## 3C-SiC(001)-2×1 with the rest of the surface covered by H, reaction C2H2(g) → C2H2* (addition to dangling bonds; one C atom bonds to the bare site) at a bare Si atom, H on an adjacent Si, 1.52 nm² surface cell
r²SCAN+rVV10 results
C–Si distance for the bond formed in the reaction, in the product: 1.89 Å